amorphous In-Ga-Zn oxide (In:Ga:Zn = 1:3:2), O atom (of those within 4 Å) whose 1s level changes most at an O vacancy (charge 0)
functional: r²SCAN with a full core hole
remark: such values missed their lab check; a learned potential made the glass; some sites include a lasting rearrangement of the glass
1σ(E_centroid) for O K-edge XAS over 32 sites: 0.21 eV
mean O K-edge absorption centroid energy of the 10 O atoms bonded to 2 Ga and 1 Zn (window 528–548 eV, broadening 1 eV, energy scale calibrated to the measured peak of ZnO): 538.74 eV
mean O K-edge absorption centroid energy of the 5 O atoms bonded to 1 Ga and 3 Zn (window 528–548 eV, broadening 1 eV, energy scale calibrated to the measured peak of ZnO): 538.74 eV
normalized first moment of the O K-edge absorption spectrum over 528–548 eV (1 eV broadening, calibrated to the measured ZnO peak, 4-site average for O bound to 1 In, 2 Ga and 1 Zn): 538.56 eV
normalized first moment of the O K-edge absorption spectrum over 528–548 eV (1 eV broadening, calibrated to the measured ZnO peak, 3-site average for O bound to 1 In, 1 Ga and 1 Zn): 538.62 eV